Calculated properties

r2SCAN predicts that the (010) surface plane of beta-sodium metagallate (7.2 Å thick film) has a surface energy σ of 1.24 J/m^2.
optPBE-vdW predicts that the (100) surface plane of BaMn2C2 in I4/mmm (8.9 Å thick film) has a magnetic moment per atom of 0.39 μ_B/atom.
SCAN+rVV10 predicts that IrCoGe2 in Fm-3m has a magnetic moment per atom of 0.44 μ_B/atom.
HSE03 gives a neutral In vacancy (next to 1 In and 3 Se) in In2GaSe3 in C2/m (36-atom cell) (remark: doubtful) a calculated largest energy gap near the Fermi level of 0.686 eV.